Simulation summary

Measurements on Bi2Te3 (R-3m) find a smallest direct gap of 0.18 eV and a hole mass of 0.2 m_e (300 K). When dibismuth tritelluride [R3m] is calculated with HSE06+D3, the calculated smallest direct gap is 0.710 eV and the hole mass (harmonic mean over directions) is 0.224 m_e. We ran HSE06 on SrCaGe [P4/nmm] and found that its calculated smallest direct gap is 1.137 eV. We ran HSE06 on Ga5PSb4 [Imm2] and found that its calculated smallest direct gap is 0.719 eV. When Mg2Cd3S3Se2(11-20) surface [R3m] (6.2 Å thick) is calculated with PBEsol+D3, the calculated smallest direct gap is 2.149 eV. When SrAsH(110) surface [P2_1/m] (12.6 Å thick) is calculated with HSE06, the calculated smallest direct gap is 1.498 eV. We ran HSE06 on Cs2InBiI6(10-10) surface [R-3] (10.2 Å thick) and found that its calculated smallest direct gap is 1.639 eV. When the (100) surface of Rb2PdH4 [P42/mnm] (5.8 Å film) is calculated with r2SCAN+D3(BJ), the calculated smallest direct gap is 3.395 eV. We ran rMS-RPBEl on Cs2PbSbH [P2_1/m] and found that its calculated smallest direct gap is 0.455 eV. When CdHg2Zn2Se5 [R3m] is calculated with HSE06, the calculated smallest direct gap is 0.761 eV. We ran HSE06 on SnSi2Ge3(010) surface [Cmc2_1] (10.5 Å slab, dangling bonds saturated with H) and found that its calculated smallest direct gap is 0.620 eV. When the (11-20) surface of Li4ZnN2 [R-3m] (3.6 Å film) is calculated with PBEsol, the calculated smallest direct gap is 1.103 eV. When Mg2SSe(100) surface [Pmmn] (7.5 Å thick) is calculated with PBEsol, the calculated smallest direct gap is 1.516 eV. We ran HISS on a (101)-oriented film of cadmium monoxide (t ≈ 10 Å, outermost Cd atoms replaced with Mg) and found that its calculated smallest direct gap is 2.974 eV. We ran HSE06 on LiLaAg2P2 [P-3m1] and found that its calculated smallest direct gap is 1.246 eV and its hole mass (harmonic mean over directions) is 0.198 m_e. When FrLiPo(100) surface [P4/nmm] (15.4 Å thick) is calculated with r2SCAN, the calculated smallest direct gap is 1.779 eV. We ran optPBE-vdW on K2LiInAs2 [Cmce] and found that its calculated smallest direct gap is 0.709 eV.